* hexagonal Mg₂Cu [P6₂22]: r²SCAN unit cell dimension a 5.220 angstrom, unit cell dimension c 13.48 angstrom, density ρ 3.512 g/cm^3, mean nearest-neighbour distance 2.675 angstrom, min. Cu–1NN distance 2.610 angstrom, longest Cu bond length in the first coordination shell 2.710 angstrom
* orthorhombic ordered Mg₀.₅Zn₀.₅O [Pmn2₁]: PBEsol unit cell dimension a 3.269 angstrom, b-axis lattice constant 5.472 angstrom, unit cell dimension c 5.536 angstrom, density ρ 4.081 g/cm^3, mean nearest-neighbour distance 1.948 angstrom, min. O–1NN distance 1.946 angstrom
* tetragonal Gd₂FeRh₅B₂ [P4/mbm]: PBE+U unit cell dimension a 9.540 angstrom, unit cell dimension c 3.204 angstrom
* trigonal ordered W₀.₅Mo₀.₅S₁.₅Se₀.₅ [P3m1]: PBE+D3(BJ) unit cell dimension a 3.181 angstrom, unit cell dimension c 12.27 angstrom, density ρ 7.025 g/cm^3, mean nearest-neighbour distance 2.425 angstrom, min. Se–1NN distance 2.518 angstrom, longest Se bond length in the first coordination shell 2.518 angstrom